First-principles data

formula  space group  system  method  remark  result
an N vacancy near the interface of Si3N4 on the polar faces of Al0.25Ga0.75N  -  5.3 Å into the amorphous Si3N4 from interface 2, the N face, (000-1), of Al0.25Ga0.75N against Si3N4, at a site bonded to 3 Si  HISS  one site in one model; includes a wider rearrangement of the stack; not converged with the cell's size; the same calculation in HSE06 missed its lab check  transition level above valence band of Al0.25Ga0.75N (+3/+1) 2.37 eV
the gas-phase reaction GeH3(iPr) → GeH3 + iPr  -  -  a collision-limit estimate on ωB97M-V//PBE0-D3(BJ)  not checked against measurements  log10 of an upper bound on the high-pressure rate constant in s⁻¹ (200 °C) -13.4; log10 of an upper bound on the high-pressure rate constant in s⁻¹ (300 °C) -7.8; log10 of an upper bound on the high-pressure rate constant in s⁻¹ (400 °C) -3.9
BN  F-43m  C on N's site, in its lowest form at each charge  HSE06  not checked against measurements  relaxation volume (charge -1, Fermi level at the valence band top) 2.1 Å³; relaxation volume (charge -1, Fermi level at the conduction band bottom) 1.6 Å³; slope of the formation energy with tensile biaxial strain in the (001) plane (charge -1, Fermi level at the valence band top) -84 meV/%; slope of the formation energy with tensile strain under uniaxial stress along [110] (charge -1, Fermi level at the valence band top) -43 meV/%
HfAl  Cmcm, orthorhombic  chemical (antisite) disorder, long-range order parameter S = 0.75, with 1 fully ordered and 0 fully disordered  r²SCAN on PBEsol geometries  a cell changed shape, which a film might not allow  rough share of the projected density of states at the Fermi level (on Hf) 92 %; rough share of the projected density of states at the Fermi level (on Al) 8 %
bulk Cr2O3  R-3c  etch reaction 1/2 Cr2O3(s) + 3 Hhfac(g) → Cr(hfac)3(g) + 1.5 H2O(g)  ωB97M-V//r²SCAN+rVV10  only r2SCAN+rVV10 has a lab check's verdict  overall reaction energy per atom removed -0.65 eV
Si(001)-2×1, clean, simulated with four surface dimers per cell  -  reaction SiHCl3(g) → SiHCl2* + Cl* (dissociative adsorption; the two halves go to the two atoms of one dimer) at whichever two nearby dimer atoms give the lowest path (bare Si and bare Si), 1.18 nm² surface cell  rev-vdW-DF2//r²SCAN+rVV10  not checked against measurements  adsorption energy before reaction (negative if bound) -0.39 eV; reaction energy (from the separated reactants to the product) -2.30 eV
vacant Ga site holding 2 added H near the interface between amorphous HfO$_{2}$ and the amorphous InGa$_{3}$Zn$_{2}$O$_{8}$ beneath it  -  distance from interface 1 into the amorphous InGa$_{3}$Zn$_{2}$O$_{8}$: 3.0 Å  r2SCAN  one site in one model; the glass itself may hold the carrier; the passivant doesn't stay bonded at the defect; includes a wider rearrangement of the stack; an unsure charge correction; the same calculation in HSE06 missed its lab check  transition level above valence band of amorphous InGa3Zn2O8 (+2/-1) 0.94 eV
amorphous InGaZnO$_{4}$ quenched at 270 K/ps  -  O atom (neighbours Zn at 1.89 Å (which has 4 O), Zn at 1.95 Å (5 O), In at 2.02 Å (5 O); 3.09 Å from the defect) at an O vacancy (charge +2; the missing O was bonded to 1 In, 1 Ga and 2 Zn; nearest metals In at 2.4 Å, Zn at 2.4 Å, Ga at 2.6 Å, Zn at 3.0 Å and Zn at 3.2 Å)  r2SCAN  such values missed their lab check; a learned potential made the glass  quadrupole coupling C_Q of ¹⁷O 3.84 MHz; field-gradient asymmetry η 0.66
CCH$_{2}$CH$_{2}$CCCHCHC* dissociation into CCH$_{2}$CH$_{2}$C* and CCHCHC* on O-precovered Ir(111) (5.8 O/nm²)  -  surface cell area 1.03 nm²  rev-vdW-DF2  the barrier may be too high, as the path starts above the reactants' lowest state; the layer rearranges into a higher form than its reference, and a lower one may exist  C-C distance in the transition state (breaking bond) 1.94 Å; magnitude of the transition state's imaginary frequency (rigid slab) 531 cm-1; net Bader charge on the adsorbate in the transition state -0.80 e; zero-point correction to the forward barrier -0.11 eV
MoO(PhEt) adsorbed on Mo(110)  -  PhEt: ethylbenzene  RPBE//rev-vdW-DF2  the same calculation in rev-vdW-DF2 missed its lab check  formation energy (against Mo(s), CH4(g), H2O(g) and H2(g)) 7.64 eV
Ca and Si co-doped wurtzite GaN (12.5% and 12.5% of cation sites, respectively)  -  fully relaxed, single Ga$_{36}$Ca$_{6}$Si$_{6}$N$_{48}$ SQS, single domain  LDA  not checked against measurements  elastic constant C11 300 GPa; elastic constant C12 132 GPa; elastic constant C13 107 GPa; elastic constant C33 323 GPa; elastic constant C44 79 GPa
gas-phase dissociative ionization e⁻ + GaCl(NEtMe) → Ga(NEtMe)⁺ + Cl + 2 e⁻  -  -  PBE0-D3(BJ)//ωB97X-D3(BJ)  not checked against measurements  thermochemical threshold energy at 0 K 9.75 eV
vacuum-separated Hf$_{0.5}$Zr$_{0.5}$O$_{2}$ (011) slab containing 8 cation planes and constructed from the non-centrosymmetric orthorhombic structure (space group Pca2_1)  -  polar axis: c, ordering: alternate Hf and Zr planes, adsorbates per 37 Å²: 1 OH⁻ on positive face, 1 H⁺ on negative face  one-shot HSE06 on r²SCAN+rVV10 orbitals and geometries  not checked against measurements; sensitive to the arrangement of H; the k-mesh can miss a band edge  electron affinity (from the bulk band edge, polarization's positive face) 2.35 eV; electron affinity (from the bulk band edge, polarization's negative face) 1.10 eV
wurtzite polymorph of Al$_{0.75}$Sc$_{0.25}$N with As substituting for 4.17 of every 100 anions  -  zero external stress, random alloy modelled by one Al$_{36}$Sc$_{12}$N$_{46}$As$_{2}$ SQS  r2SCAN  not checked against measurements  lattice constant a 3.260 Å; lattice constant c 5.054 Å
Ni$_{3}$Sn  P6$_{3}$/mmc, hexagonal  -  r²SCAN with spin–orbit coupling + Boltzmann transport  the same calculation in r2SCAN missed its lab check  phonon-limited resistivity at 295 K (along a) 17.4 μΩ cm; phonon-limited resistivity at 295 K (along c) 7.17 μΩ cm; phonon-limited resistivity at 295 K (averaged over directions) 11.8 μΩ cm
Ge(100)-2×1 with both atoms of every dimer capped by a single H  -  reaction Ge-H* + ZnEt2 → Ge-ZnEt* + C2H6 (ligand exchange on a hydrogen-ended surface), 1.28 nm² surface cell  r²SCAN+rVV10  not checked against measurements  adsorption energy before reaction (negative if bound) -0.58 eV; reaction energy (from the separated reactants to the separated products) -1.29 eV; reaction energy (from the separated reactants to the adsorbed products, before desorption) -1.53 eV; desorption energy of the gaseous product 0.24 eV
gaseous Zr(NEtMe)(OMe)3  -  -  PBE0-D3(BJ)  -  dipole moment 0.40 D; HOMO energy -5.86 eV; computed HOMO-LUMO gap 5.61 eV; zero-point energy 612.9 kJ/mol; standard entropy at 298 K 587 J/(mol K); harmonic wavenumber of the strongest infrared band 1209 cm-1
3C-SiC  F-43m  B on Si's site, with the pure elements as reservoirs  HSE06  not checked against measurements  formation energy with Fermi level in mid gap 2.33 eV; most stable charge with Fermi level in mid gap -1 e; formation energy with Fermi level at valence band top (charge 0) 3.04 eV; formation energy with Fermi level at valence band top (charge -1) 3.45 eV
Cr(CO)$_{6}$ adsorbate on a clean TiSi$_{2}$(001) substrate (C54 phase)  -  molecularly adsorbed at 0.64 per nm²  rev-vdW-DF2  the thin slab distorts; the surface is metastable, as it has a lower form  shortest bond from adsorbate O to surface Ti 1.89 Å
product complex of the gas-phase protolysis MoH2Cp2 + N2H4 → MoH2(NH2NH)Cp + CpH  -  spin singlet  ωB97X-D3(BJ)  -  H-C distance (bond that the reaction forms) 1.10 Å; H-C Mayer bond order (bond that the reaction forms) 0.92
polar orthorhombic (Pca21) Hf0.5Zr0.5O2 with Al on 6.25% of the cation sites and compensating vacancies on 1.56% of the O sites  -  (001) film at 0% biaxial strain, one quasi-random Hf15Zr15Al2O63 cell, uniform polarization reversal through the tetragonal structure  HSE06 on r²SCAN+rVV10 geometries  not checked against measurements; the tetragonal structure is distorted  switching barrier 44.2 meV per formula unit
a-In–Ga–Zn–O with cation ratio In:Ga:Zn = 5:1:3  -  O atom (neighbours Zn at 1.98 Å (which has 4 O), Zn at 2.02 Å (5 O), In at 2.14 Å (6 O), In at 2.28 Å (5 O); 2.56 Å from the defect) at interstitial H (charge -1; as H on metal; nearest metals In at 1.8 Å, Zn at 1.9 Å, In at 2.7 Å, Zn at 2.8 Å and Zn at 3.6 Å)  r²SCAN ΔSCF  not checked against measurements; a learned potential made the glass; usually not the lowest form at this charge; without the cell's charged background, about 0.2 eV higher per unit of positive charge  core-level O 1s binding-energy shift (relative to its element's mean in the defect-free film) -0.64 eV
WO$_{2}$F$_{2}$  Cmcm, orthorhombic  -  rev-vdW-DF2  has imaginary modes  highest phonon frequency, without LO-TO splitting 1101 cm-1; zero-point energy 0.068 eV/atom; vibrational entropy at 298 K per mole of formula units 112.1 J/(mol K)
Hf(OMe)4 adsorbed on hydroxylated α-Al2O3(0001), with 15.3 bridging OH per nm²  -  molecularly adsorbed at 0.73 per nm²  HSE06-D3//r²SCAN+rVV10  not checked against measurements; counts from the monomer, though the vapour can be largely dimers  adsorption energy (negative if bound) -1.86 eV